* U2Cu2In [P4/mbm, No. 127]: rev-vdW-DF2+SOC (remark: not the ground state) density of states within about 0.2 eV of the Fermi level 2.097 states/eV per atom, largest spin moment on one atom 2.315 μB, largest orbital moment on one atom, in size 1.386 μB
* NiCo3Al4 [P4/mmm, No. 123]: SCAN density of states within about 0.2 eV of the Fermi level 0.541 states/eV per atom
* LaB4C4 [P-6m2, No. 187]: HSE06 density of states within about 0.2 eV of the Fermi level 0.293 states/eV per atom
* Y3Te2Se2 [C2/m, No. 12]: PBEsol density of states within about 0.2 eV of the Fermi level 0.273 states/eV per atom, shear modulus (Hill average) 30.01 GPa, Young's modulus (Hill average) 74.65 GPa, Poisson's ratio (Hill average) 0.244, longitudinal speed of sound in a polycrystal 3.942 km/s, transverse speed of sound in a polycrystal 2.294 km/s
* Y4Pt3Ga [Pmm2, No. 25], +2% biaxial strain in the (001) plane, other dimensions held: HISS+SOC density of states within about 0.2 eV of the Fermi level 0.541 states/eV per atom, energy relative to the unstrained cell 11.37 meV/atom, mean in-plane stress, positive in tension 3.757 GPa
* YSb [Pm-3m, No. 221], on the lattice of LaSb: r²SCAN density of states within about 0.2 eV of the Fermi level 0.559 states/eV per atom
* W5Al2C3 [R-3m, No. 166]: WC density of states within about 0.2 eV of the Fermi level 0.627 states/eV per atom
* NpAu2Ge2 [I4/mmm, No. 139], +0.75% uniaxial strain along [100]: HLE17 (remark: not the ground state; doubtful: the cells may be in different spin or electronic states, so their differences needn't come from the stated change) density of states within about 0.2 eV of the Fermi level 0.807 states/eV per atom, spin polarisation near the Fermi level 64.74 %, largest spin moment on one atom 4.400 μB
* Fe2Co2Ni5 [C2/m]: PBEsol density of states within about 0.2 eV of the Fermi level 1.010 states/eV per atom, spin polarisation near the Fermi level -66.93 %, largest spin moment on one atom 2.615 μB
* CrMoO6 [P4/mmm], at 2.5 GPa: r2SCAN+rVV10 density of states within about 0.2 eV of the Fermi level 0.446 states/eV per atom
* CuSnBi [R-3m, No. 166], at 1.5 GPa: r²SCAN (remark: doubtful) density of states within about 0.2 eV of the Fermi level 0.359 states/eV per atom
* Au4InSn2Sb [I4/mmm, No. 139]: rVV10 density of states within about 0.2 eV of the Fermi level 0.456 states/eV per atom
* Mg3Pd4Ga2 [P-3m1, No. 164]: optB86b-vdW density of states within about 0.2 eV of the Fermi level 0.366 states/eV per atom
* NiSe2 [C2/m], +3.6% biaxial strain in the (001) plane, other dimensions held: r2SCAN+rVV10 density of states within about 0.2 eV of the Fermi level 0.552 states/eV per atom
* GdCu2P2 [I4/mmm, No. 139]: PBEsol density of states within about 0.2 eV of the Fermi level 0.339 states/eV per atom, spin polarisation near the Fermi level -4.42 %, largest spin moment on one atom 6.735 μB
* Ge3SSe3Te2 [P3m1, No. 156], -3.6% biaxial strain in the (0001) plane, other dimensions held: r2SCAN+D3(BJ) density of states within about 0.2 eV of the Fermi level 0.454 states/eV per atom, energy relative to the unstrained cell 26.19 meV/atom, mean in-plane stress, positive in tension -5.348 GPa
* Ta2Ru4NiIr [P4/mmm]: TM density of states within about 0.2 eV of the Fermi level 0.984 states/eV per atom
* Ta2Pd4Hg3 [C2/m], on the lattice of Ta2Pd4Au3: PBEsol density of states within about 0.2 eV of the Fermi level 0.571 states/eV per atom
* Hf4C3O [R-3m, No. 166]: r²SCAN density of states within about 0.2 eV of the Fermi level 0.272 states/eV per atom
* HfNbV2N4 [P4/mmm, No. 123]: r²SCAN density of states within about 0.2 eV of the Fermi level 0.463 states/eV per atom, spin polarisation near the Fermi level 36.51 %, largest spin moment on one atom 1.862 μB
* Ta4Ga3Al [Pmm2, No. 25], +1.5% uniaxial strain along [001]: r2SCAN+SOC density of states within about 0.2 eV of the Fermi level 0.212 states/eV per atom
* AuCuZn4 [C2/m, No. 12]: LDA (VWN) density of states within about 0.2 eV of the Fermi level 0.212 states/eV per atom
* Hf8Cr [I4/mmm, No. 139]: LDA (VWN) density of states within about 0.2 eV of the Fermi level 1.486 states/eV per atom
* Ta5WV4 [P4/mmm, No. 123]: PBEsol density of states within about 0.2 eV of the Fermi level 1.479 states/eV per atom
* Rb2Sc2Bi2S [I4/mmm, No. 139]: r²SCAN density of states within about 0.2 eV of the Fermi level 0.200 states/eV per atom
* WGeO4 [P4/mmm]: PBEsol density of states within about 0.2 eV of the Fermi level 0.541 states/eV per atom
* Ba2CoCuN [P4/mmm, No. 123]: LDA density of states within about 0.2 eV of the Fermi level 0.443 states/eV per atom
* Fe2Co2In [R-3m]: PBEsol+SOC density of states within about 0.2 eV of the Fermi level 0.624 states/eV per atom, largest spin moment on one atom 2.563 μB, largest orbital moment on one atom, in size 0.071 μB
* V7Ni [Im-3m, No. 229]: WC density of states within about 0.2 eV of the Fermi level 1.241 states/eV per atom
* BaAg2Si [P63/mmc]: LAK density of states within about 0.2 eV of the Fermi level 0.399 states/eV per atom
* MnNiGe [P63/mmc, No. 194]: PBEsol+SOC density of states within about 0.2 eV of the Fermi level 0.663 states/eV per atom, largest spin moment on one atom 2.584 μB, largest orbital moment on one atom, in size 0.012 μB
* Fe2Pd3Pt2Ni [Amm2, No. 38], -4.5% uniaxial strain along [010], other dimensions held: PBEsol density of states within about 0.2 eV of the Fermi level 1.029 states/eV per atom, spin polarisation near the Fermi level -30.92 %, largest spin moment on one atom 2.831 μB, uniaxial stress, positive in tension -21.68 GPa